First-principles data

Calculations on an isolated Co adatom on Cu(111) whose top layer contains Zr at a fraction of 1/4 with transition-state theory on PBEsol with r2SCAN+rVV10's prefactor (remark: not checked against measurements; the adatom is metastable, as it's lower once it enters or rearranges the surface; functionals disagree on its spin; the added element's arrangement is assumed) yield a k_hop per path along the easiest direction (T = 25 °C) of 2.1e+06 s⁻¹, a k_hop per path along the easiest direction (T = 100 °C) of 3.9e+07 s⁻¹, a k_hop per path along the easiest direction (T = 250 °C) of 1.1e+09 s⁻¹ and a k_hop per path along the easiest direction (T = 400 °C) of 6.9e+09 s⁻¹.